B4 zinc(II) oxide, Pd diffusing interstitially, path: the lowest for long-range travel within one plane, charge +1 | HSE (remark: not checked against measurements) | migration barrier 0.48 eV
Al$_7$BN$_8$ (space group Cm), Sc-for-Al substitution (ScAl), alloy with ordered site occupancy, 4b crystallographic site with 4 adjacent nitrogen atoms, 1.90 Å away on average | r²SCAN (remark: this charge state isn't settled; may be far off, from a poor partition) | Bader charge of the Sc atom (defect charge +3) 1.88 e
subsurface interstitial Cl under the Si-terminated IrSi(011) surface, axes b < a < c, 1.3 Cl atoms/nm², most stable site up to 2.15 Å deep | r2SCAN+rVV10 on rescaled rev-vdW-DF2 geometries (remark: the same calculation in rev-vdW-DF2 missed its lab check on pure metals; a host atom moved far off its site; metastable, as a structure with a displaced host atom lies over 1 eV lower) | absorption energy (Cl taken from gaseous HCl minus ½ H2, negative if exothermic) 5.50 eV | energy relative to Cl on the surface 6.98 eV
hafnium dioxide (HfO$_2$) (space group Pca2$_1$), F-for-O substitution paired with an Y-for-Hf substitution (FO–YHf), charge -1, spin 1/2, on the O site with 3 Hf at a mean 2.10 Å, about C1 symmetry, nucleus: Hf with 7 O at 2.06 to 2.22 Å, 3.38 Å from the atom with the most spin | HSE (remark: this charge is never the stable one; the electron may be partly the host's own) | net spin on the atom (in its Voronoi cell) 0.019 electrons | net s spin on the atom (in its PAW sphere) 0.001 electrons | net p spin on the atom (in its PAW sphere) 0.001 electrons | net d spin on the atom (in its PAW sphere) 0.018 electrons
α-cristobalite SiO$_2$(101) surface with 4.9 single silanol groups/nm², reaction O-SnCl3* + NH3 → O-SnCl2(NH2)* + HCl (co-reactant's ligand exchange; following O-H* + SnCl4 → O-SnCl3* + HCl; the grafted Sn is bonded to one O of the surface), cell area 1.63 nm² | rev-vdW-DF2//r2SCAN+rVV10 (remark: not checked against measurements) | adsorption energy before reaction (negative if bound) -1.27 eV | reaction energy (from the separated reactants to the separated products) 0.46 eV | reaction energy (from the separated reactants to the separated products, at the best site found) 0.40 eV | reaction energy (from the separated reactants to the adsorbed products, before desorption) -0.02 eV | desorption energy of the gaseous product 0.49 eV
t-phase ZrO$_2$ (space group P42/nmc) with 6.25 cation% Ba and 6.25 cation% W, zero stress, one Zr$_{28}$Ba$_2$W$_2$O$_{64}$ special quasirandom structure (SQS) | HSE06 on r2SCAN+rVV10 geometries (remark: the same calculation in r2SCAN+rVV10 missed its lab check; the tetragonal cell is distorted, and is tetragonal only on average) | energy relative to the polar Pca21 phase -21.9 meV per formula unit
epitaxial Al$_{0.25}$Ga$_{0.75}$N on GaN(0001) with no misfit strain relaxation, Ga atom (bonded to 3 N at 1.93 to 1.94 Å; 2.0 Å from the defect's centre; 4.2 Å into the GaN from the interface at the N face (000-1) of GaN) at an N vacancy (charge +1; 3.6 Å into the GaN from the interface at the N face (000-1) of GaN) in a stack | r2SCAN ΔSCF on HSE06 geometries (remark: atoms' shifts narrowly missed their lab check; one small model of the interface; the alloy is an ordered stand-in) | core-level Ga 2p binding-energy shift (relative to the mean line inside the GaN without the defect) 0.51 eV
amorphous In-Ga-Zn oxide (In:Ga:Zn = 2:1:3), O atom (bonded to 3 In and 1 Zn; 3.43 Å from the defect) at an O vacancy (charge +2; the missing O was bonded to 1 Ga and 2 Zn; nearest metals Zn at 2.0 Å, Ga at 2.4 Å, Zn at 2.7 Å, Zn at 2.8 Å and Ga at 3.3 Å) | HSE06 on r2SCAN geometries (remark: such values missed their lab check; a learned potential made the glass; includes a lasting rearrangement of the glass) | quadrupole coupling C_Q of ¹⁷O 4.58 MHz